formula; symmetry; theory; E_f [eV atom⁻¹]
NbSCl; No. 58; HSE06+D3; -1.4
NdZnAsO; No. 129; HSE06; -1.9